Q: What does r2SCAN on PBEsol geometries give for substitutional Cu on the Ta site at the 1/2⟨111⟩ screw dislocation in Ta [Im-3m] (Burgers vector 1/2⟨111⟩, line along ⟨111⟩, one defect per 8.5 Å of line) (remark: this method missed its lab check)?
A: The segregation energy to the dislocation, sign chosen so that positive means attraction is 0.27 eV.

Q: What does RPBE on PBEsol geometries give for Y solute substituting for Rh at the 60° dislocation with Burgers vector 1/2⟨110⟩ in Rh [Fm-3m] (Burgers vector 1/2⟨110⟩, line along ⟨110⟩, glide plane (111), one defect per 8.0 Å of line) (remark: the same calculation in r2SCAN missed its lab check in other metals)?
A: The segregation energy to the dislocation, sign chosen so that positive means attraction is 1.11 eV.

Task: estimate the dielectric-dependent r2SCAN hybrid on r2SCAN geometries result for B_Si at the C-core 90° Shockley partial in the basal plane of SiC [P6_3mc] (4H polytype, Burgers vector 1/3⟨1-100⟩, line along ⟨11-20⟩, glide plane (0001), core structure: glide set, with the double-period reconstruction, one defect per 12.3 Å of line) (remark: the same calculation in r2SCAN missed its lab check in Si).
Answer: segregation energy to the dislocation for charge state -1, sign chosen so that positive means attraction 0.47 eV

Task: estimate the DFT-PBEsol result for Pd on Al's site at the 1/2⟨110⟩ edge dislocation in Al [Fm-3m] (Burgers vector 1/2⟨110⟩, line along ⟨112⟩, glide plane (111), one defect per 9.8 Å of line) (remark: the same calculation in r2SCAN missed its lab check).
Answer: segregation energy to the dislocation, sign chosen so that positive means attraction 0.19 eV

Q: What does DFT (r2SCAN) give for Cu_Ga at the As core of the 30° Shockley partial dislocation in GaAs [F-43m] (Burgers vector 1/6⟨112⟩, line along ⟨110⟩, glide plane (111), core structure: glide set, with its core atoms paired along the line, one defect per 16.0 Å of line) (remark: this method missed its lab check in Si; includes the potential of a charged line, which depends on the cell)?
A: The segregation energy to the dislocation for charge state -2, sign chosen so that positive means attraction is 0.63 eV and the segregation energy to the dislocation for charge state -1, sign chosen so that positive means attraction is 0.78 eV.

Q: What does DFT-PBEsol give for helium interstitial at a screw dislocation with Burgers vector b = 1/2⟨111⟩ in Mo [Im-3m] (Burgers vector 1/2⟨111⟩, line along ⟨111⟩, one defect per 8.1 Å of line) (remark: the same calculation in r2SCAN missed its lab check in other metals)?
A: The segregation energy to the dislocation, sign chosen so that positive means attraction is 1.16 eV.

Task: estimate the dielectric-dependent r2SCAN hybrid on r2SCAN geometries result for H interstitial at the 30° Shockley partial dislocation in Ge [Fd-3m] (Burgers vector 1/6⟨112⟩, line along ⟨110⟩, glide plane (111), core structure: glide set, with its core atoms paired along the line, one defect per 16.1 Å of line) (remark: the same calculation in r2SCAN missed its lab check in Si; an electronic state is unsure).
Answer: dislocation binding energy with the Fermi level at the middle of the band gap, positive if attractive, defect charge +1 in the bulk and -1 at the dislocation core 0.68 eV

Task: estimate the DFT-PBEsol result for W-site Co impurity at the edge dislocation (b = 1/2⟨111⟩) in W [Im-3m] (Burgers vector 1/2⟨111⟩, line along ⟨112⟩, glide plane (110), one defect per 7.7 Å of line) (remark: the same calculation in r2SCAN missed its lab check).
Answer: segregation energy to the dislocation, sign chosen so that positive means attraction 1.81 eV

Task: estimate the DFT-PBEsol result for F interstitial at the 1/2⟨110⟩ edge dislocation in Pd [Fm-3m] (Burgers vector 1/2⟨110⟩, line along ⟨112⟩, glide plane (111), one defect per 9.5 Å of line) (remark: the same calculation in r2SCAN missed its lab check).
Answer: segregation energy to the dislocation, sign chosen so that positive means attraction 1.73 eV

Task: estimate the RPBE on PBEsol geometries result for Sb on Ru's site at the prismatic ⟨a⟩ edge dislocation in Ru [P63/mmc] (Burgers vector 1/3⟨11-20⟩, line along [0001], glide plane (1-100), one defect per 8.5 Å of line) (remark: the same calculation in r2SCAN missed its lab check in other metals).
Answer: segregation energy to the dislocation, sign chosen so that positive means attraction 1.84 eV

Task: estimate the HSE06 on r2SCAN geometries result for C on an interstitial site at the 90° Lomer dislocation in Si [Fd-3m] (Burgers vector 1/2⟨110⟩, line along ⟨110⟩, glide plane (001), core structure: 5/7 ring, one defect per 15.4 Å of line) (remark: the same calculation in r2SCAN missed its lab check; the crystal between the cell's cores is strongly sheared).
Answer: defect–dislocation interaction energy, attraction counted as positive, Fermi energy 0.23 eV above the valence band edge 1.70 eV and defect–dislocation interaction energy, attraction counted as positive, Fermi energy 0.93 eV above the valence band edge 1.79 eV

Q: What does DFT (r2SCAN) give for Si substituting for Ga at an a-type threading edge dislocation (TED) in GaN [P6_3mc] (Burgers vector 1/3⟨11-20⟩, line along [0001], glide plane (1-100), core structure: 8 ring, one defect per 10.4 Å of line) (remark: this method missed its lab check in Si; the clean core has a lower form, which was corrected for)?
A: The segregation energy to the dislocation for charge state +1, sign chosen so that positive means attraction is 1.05 eV.

Q: What does RPBE on PBEsol geometries give for Ir-site Hf impurity at the edge dislocation (b = 1/2⟨110⟩) in Ir [Fm-3m] (Burgers vector 1/2⟨110⟩, line along ⟨112⟩, glide plane (111), one defect per 9.4 Å of line) (remark: the same calculation in r2SCAN missed its lab check in other metals)?
A: The segregation energy to the dislocation, sign chosen so that positive means attraction is 0.98 eV.

Q: What does RPBE give for substitutional Mn on the Fe site at the 1/2⟨111⟩ screw dislocation in Fe [Im-3m] (Burgers vector 1/2⟨111⟩, line along ⟨111⟩, one defect per 7.4 Å of line) (remark: the same calculation in r2SCAN missed its lab check; the guest's moment changes sign between sites or methods; functionals differ widely in iron)?
A: The segregation energy to the dislocation, sign chosen so that positive means attraction is 0.15 eV.

Task: estimate the DFT (r2SCAN) result for interstitial hydrogen at the 90° Shockley partial with an phosphorus core in InP [F-43m] (Burgers vector 1/6⟨112⟩, line along ⟨110⟩, glide plane (111), core structure: glide set, with the double-period reconstruction, one defect per 16.7 Å of line) (remark: this method missed its lab check in Si; includes the potential of a charged line, which depends on the cell).
Answer: dislocation binding energy with the Fermi level at the middle of the band gap, positive if attractive, defect charge +1 in the bulk and -1 at the dislocation core 0.74 eV, segregation energy to the dislocation for charge state +1, sign chosen so that positive means attraction 0.29 eV and segregation energy to the dislocation for charge state -1, sign chosen so that positive means attraction 1.78 eV

Task: estimate the dielectric-dependent r2SCAN hybrid on r2SCAN geometries result for Ga-site Be at a perfect (undissociated) screw dislocation in GaP [F-43m] (Burgers vector 1/2⟨110⟩, line along ⟨110⟩, core structure: glide set, reconstructed with a double period, one defect per 15.4 Å of line) (remark: the same calculation in r2SCAN missed its lab check in Si).
Answer: segregation energy to the dislocation for charge state -1, sign chosen so that positive means attraction 0.11 eV